First-principles data

Within WC, NbTaVC3 in P3m1 (remark: doubtful: it includes the strain energy of another functional's geometry) is found to have a formation energy of -0.6 eV/atom.
InSc2Y3N6 in Cm (ε_biax = -2.25% in the (010) plane) was studied in DFT-PBEsol, where its m_h* (harmonic average over directions) equals 0.541 mₑ, its ΔE vs. the undeformed cell equals 16.78 meV atom⁻¹ and its avg. in-plane stress (+ = tension) equals -9.313 GPa.